DFT results

With PET-OMat-S (machine-learned potential), we obtain for Li₃Cd (space group Fm3̄m) a wavenumber of the lowest-lying optical phonon at the Brillouin zone centre (negative if imaginary) of 168.9 cm⁻¹.